DFT results

Crystal	Symmetry	Case	Method	Remark	Result	expt.
CoPt2Te4	P-3m1	-	r2SCAN+rVV10	-	largest local moment 2.10 μB; Fermi-level spin polarization magnitude 17 %	-
MgIn2Ga	R3m	-	DFT (r2SCAN)	-	mass per unit volume 5.53 g cm⁻³; signed distance to the hull of all other phases (positive above) 37 meV/atom; cohesion energy 2.41 eV/atom; DOS at EF 0.25 per eV per atom	-
Mg3MoN4	Fmm2	-	DFT (r2SCAN)	-	heat of formation -0.9 eV/atom	-
HfZr4C4	P2/c	-	DFT (r2SCAN)	-	net magnetic moment μ 0.0 μB/atom	-
Fe3GeH	Pm-3m	-	DFT (r2SCAN)	-	calculated band gap 0.0 eV	-
CoFe2In3AlO10	P2/m	-	r2SCAN+U	-	heat of formation -2.0 eV/atom	-
Ti4B2N	Pmn21	-	DFT (r2SCAN)	-	net magnetic moment μ 0.0 μB/atom	-
Hg2OS	P1	-	r2SCAN+rVV10	-	V/N 21 Å³/atom	-
WRe4OsC4	P-6m2	-	DFT (r2SCAN)	-	shear modulus 267 GPa; elastic modulus (E) 661 GPa	-
MgNiTi4N6	P21/m	-	DFT (r2SCAN)	-	mass per unit volume 4.87 g cm⁻³; signed distance to the hull of all other phases (positive above) 58 meV/atom; cohesion energy 5.94 eV/atom; DOS at EF 0.24 per eV per atom	-
cubic strontium titanate	-	-	hybrid DFT (HSE06)	-	calculated minimum direct energy gap 3.71 eV; calculated band gap with SOC 3.32 eV	smallest direct gap = 3.75 eV (cubic perovskite), band gap = 3.1 eV (cubic perovskite)
In3As5O12	I-43m	start: HSE06	GW (G0W0 from HSE06)	-	calculated band gap 4.8 eV	-
ordered Mg0.5Zn0.5Be2N2	C2/m	-	DFT (r2SCAN)	-	mass per unit volume 3.96 g cm⁻³; cohesion energy 4.73 eV/atom	-
RuInAs2	Pm	-	r2SCAN+rVV10	-	heat of formation -0.3 eV/atom	-
Hg5Ni3O8	R-3m	-	DFT (r2SCAN)	-	V/N 14 Å³/atom	-
Ba2MoTcO6	Fm-3m	j: 0.62, double counting: following, bands: r2scan, kelvin: 600	r2SCAN+DMFT at 600 K with J = 0.62 eV, paramagnetic	-	band gap of the paramagnetic state from DMFT 0.0 eV; maximum root-mean-square z component of the instantaneous local moment in DMFT 2.46 μB	-
NiGaSbS4	P-42m	-	r2SCAN+rVV10	-	V/N 24 Å³/atom	-
WNiRu	Ama2	-	DFT (r2SCAN)	-	heat of formation 0.0 eV/atom	-
IrI2Br2	Immm	-	r2SCAN+rVV10	-	heat of formation -0.2 eV/atom	-
YMoN2	Pnma	-	DFT (r2SCAN)	-	shear modulus 148 GPa; elastic modulus (E) 364 GPa	-
Fe3RhAl4	P4/mmm	-	DFT (r2SCAN)	-	largest local moment 2.23 μB; net magnetization 0.00 T; Fermi-level spin polarization magnitude 0.00 %; ferromagnetic stabilization energy relative to the lowest competing magnetic order -74 meV per magnetic atom	-
HfSnF8	Cmmm	-	DFT (r2SCAN)	the crystal is unstable	energy cost of F2 loss 4.09 eV per molecule	-
In2W2O5	Pbca	-	DFT (r2SCAN)	-	V/N 15 Å³/atom	-
Li2B2Se5	C2/c	-	hybrid DFT (HSE06)	-	calculated band gap 2.5 eV	-